DFT results

Calculations on MoCl$_5$/Co(0001), clean surface (adsorbed without dissociation, 1.19/nm²) with rev-vdW-DF2 (remark: at best metastable, as a reacted form is lower in r2SCAN+rVV10) yield a shortest Mo-Co bond length between adsorbate and surface of 2.43 Å.